{"formula": "gaseous Co(CF3)(CO)4", "case": "name: tetracarbonyl(trifluoromethyl)cobalt", "xc": "ωB97M-V//ωB97X-D3(BJ)", "cobalt 3d content of the orbital containing the added electron in the relaxed negative ion [%]": 35, "carbon 2p content of the orbital containing the added electron in the relaxed negative ion [%]": 30, "oxygen 2p content of the orbital containing the added electron in the relaxed negative ion [%]": 14, "carbon 2s content of the orbital containing the added electron in the relaxed negative ion [%]": 14, "contribution from outside the free atoms' occupied shells to the extra electron's orbital in the optimised anion [%]": 4, "root-mean-square radius of the excess electron's orbital at the optimized anion geometry [Å]": 1.8}